Computed values

Calculations on a sheet of rhombohedral MoS₂ (4-layer slab) with PET-OMAD-S+D3(BJ) (machine-learned potential) yield a cleavage energy of 0.9 J m-2.

Calculations on KFe₂As₂ in I4/mmm, #139 with DFT-PBEsol yield a density of states N(E) averaged over approximately EF ± 0.4 eV of 0.783 states/eV per atom, a spin polarization near the Fermi level of -54.44 % and a maximum site-projected spin moment of 0.813 Bohr magnetons.

Calculations on In₃P₂Sb in P3m1, #156 with DFT-PBEsol yield a bulk modulus K of 56 GPa.

Calculations on the (110) surface of MgTe in F-43m (6.9 Å film) with DFT (LDA) (remark: doubtful: it includes the strain energy of another functional's geometry) yield a surface formation energy of 0.4 J m-2.

With DFT-r2SCAN, we obtain for a neutral Si-on-Ge antisite (site 2 of 4) in Pt2GeSi in Pm (32-atom cell) a density of states N(E) averaged over approximately EF ± 0.4 eV of 0.246 states/eV per atom.

Calculations on a (112̄0)-oriented SnGe₂SeTe₂ surface in P3m1, #156 (4.2 Å thick film) with rSCAN (remark: doubtful: it includes the strain energy of another functional's geometry) yield a surface formation energy of 0.2 J m-2.

Calculations on a (11-20) film of KBiS₂ (approx. thickness 10 Å, Rb instead of the outermost K) with DFT (LDA) yield a calculated band-gap energy of 1.2 eV.

With DFT-r2SCAN, we obtain for a neutral C-on-Si antisite defect (C_Si) in wurtzite SiC (in-plane strain: -0.75% biaxial, plane: (0001), cell size: 36 atoms, μ_C at the C-rich limit) (remark: doubtful: it includes the strain energy of another functional's geometry) a ΔEf of 3.0 eV.

With DFT-PBE, we obtain for ordered Si₀.₇₅Ge₀.₂₅O₂ in Immm, #71 (remark: doubtful: it includes the strain energy of another functional's geometry) a mixing energy relative to SiO₂ and GeO₂ in the P42/mnm structure of 21.20 meV per atom.

Calculations on the (010) surface of PdNiGe2 in Pmc21 (6.0 Å film) with DFT-PBEsol yield an electron work function of 4.3 eV.

Calculations on a (100) film of ordered Zr₀.₅Ti₀.₅Si (≈10-Å-thick layer with the outermost Zr substituted by Ta, indices in the ordered crystal's lattice basis) with DFT-r2SCAN yield a density of states N(E) averaged over approximately EF ± 0.2 eV of 0.469 states/eV per atom.

Calculations on Nb substituting for Cr in C40 CrSi2 in P6222 (1 in 9) with mBJ (remark: doubtful: the moment doesn't fit the electron count, so bands are partly filled on this k-mesh) yield a total spin moment per cell of 0.805 Bohr magnetons and a maximum site-projected spin moment of 0.192 Bohr magnetons.

Calculations on a neutral N self-interstitial (Nᵢ) in B₆PN₅ in P31m, #157 (36-atom supercell, referenced to the pure elements) with MACE-MPA-0 (machine-learned potential) yield a ΔEf of 3.1 eV.

With WC, we obtain for a neutral Ge vacancy (V_Ge) (site 2 of 2) in BaSrRh₄Ge₄ in C2/m, #12 (simulation box of 30 atoms) a density of states N(E) averaged over approximately EF ± 0.4 eV of 0.376 states/eV per atom.

Calculations on KPbP in Imma, #74 with DFT (LDA) yield a maximum zone-centre vibrational frequency of the computational cell of 166.5 cm^-1.

With DFT-r2SCAN, we obtain for the (10-10) surface of Ta2N in P-31m (4.6 Å film) a density of states N(E) averaged over approximately EF ± 0.2 eV of 0.705 states/eV per atom.

With MACE-MPA-0+D3(BJ) (machine-learned potential), we obtain for ordered InSb₀.₅P₀.₅ in P4̄m2, #115 a maximum zone-centre vibrational frequency of the computational cell of 294.1 cm^-1 and a mixing energy relative to InSb and InP in the F4̄3m structure of 33.23 meV per atom.

Calculations on Zn on the As site (Zn_As) in ordered Fe₂As₀.₅P₀.₅ in P4mm, #99 (x_Zn = 25%) with DFT-r2SCAN (remark: not the ground state) yield a density of states N(E) averaged over approximately EF ± 0.4 eV of 0.781 states/eV per atom, a spin polarization near the Fermi level of -32.50 %, a total spin moment per cell of 35.96 Bohr magnetons and a maximum site-projected spin moment of 2.697 Bohr magnetons.

With HSE06@PBE, we obtain for the (001) surface of AgAsO2 in C2 (12.6 Å film) a calculated lowest direct band-gap energy E_dir of 3.743 eV.

Calculations on Ga on the Al site (Ga_Al) in W₃AlC₂ in P6₃/mmc, #194 (x_Ga = 16.7%) with DFT (LDA) yield a density of states N(E) averaged over approximately EF ± 0.4 eV of 0.602 states/eV per atom.

With DFT-PBEsol, we obtain for a (110)-oriented FeNiB surface in Fmmm, #69 (5.3 Å thick film) a net magnetic moment μ of 0.8 μ_B/atom.

With rigid-ion Morse (force field), we obtain for ordered Sn₀.₂₅Si₀.₇₅O₂ in P2, #3 (remark: doubtful: it relaxed to a cell whose proportions differ from the given one's by over 8%) a θD^el of 548.5 K.

Calculations on Cd8TeSe7 in P3m1 with PET-MAD-S 1.6+D3(BJ) (machine-learned potential) yield a ΔEf of -0.7 eV atom⁻¹.

Calculations on Ge on the Bi site (Ge_Bi) in In₂GaP₂Bi in P3m1, #156 (substituted fraction x = 1/4) with DFT-r2SCAN yield a density of states N(E) averaged over approximately EF ± 0.4 eV of 0.103 states/eV per atom.

Calculations on a (100)-oriented Ga₂AlSb₃ surface in Imm2, #44 (8.8 Å thick film) with DFT-PBE yield a mean nearest-neighbour distance of 2.681 Å, a film thickness t from the outermost nuclear positions of 7.226 Å and a shortest interatomic contact of 2.668 Å.

With PBEsol0, we obtain for Zn on the Cu site (Zn_Cu) in delafossite LaCuO₂ in R3̄m, #166 (x_Zn = 12.5%) a calculated largest energy gap near the Fermi level of 2.893 eV, a calculated occupied-unoccupied gap of 0.889 eV, a total spin moment per cell of 1 Bohr magnetons and a maximum site-projected spin moment of 0.111 Bohr magnetons.

Calculations on TiSiO₄ in I4₁md, #109 with DFT-PBE yield an a-axis length of 6.246 Å and a unit cell dimension c of 5.752 Å.

With DFT-r2SCAN, we obtain for Cd on the Ga site (Cd_Ga) in GaAlB₂N₄ in P3m1, #156 (substituted fraction x = 1/4) (remark: doubtful) a total spin moment per cell of 1 Bohr magnetons and a maximum site-projected spin moment of 0.120 Bohr magnetons.

With DFT-HSE06, we obtain for the (110) surface of CuAlTe2 in I-42d (6.4 Å film) a calculated lowest direct band-gap energy E_dir of 0.907 eV. Experimentally, bulk CuAlTe2 (chalcopyrite, I-42d) has a band gap of 2.06 eV (300 K).

Calculations on nickeline (NiAs) in P6₃/mmc, #194 with DFT-PBEsol yield an a-axis length of 3.602 Å and a unit cell dimension c of 4.943 Å. In experiments on NiAs (P63/mmc), a = 3.618, c = 5.034 Å (niccolite, 298 K, X-ray diffraction).

Calculations on Zn on the Ga site (Zn_Ga) in GaP in I4̄m2, #119 (biaxial ε∥ = +1.5% on (001), 6.25% Zn) with r2SCAN+D3(BJ) yield a calculated largest energy gap near the Fermi level of 1.631 eV and a calculated occupied-unoccupied gap of 0.000 eV. In the lab, undoped GaP (F-43m) shows a band gap of 2.26 eV (approximate).

With SevenNet-0+D3(BJ) (machine-learned potential), we obtain for CsLiH2O2 in Pm a volume of 16 Å3/atom.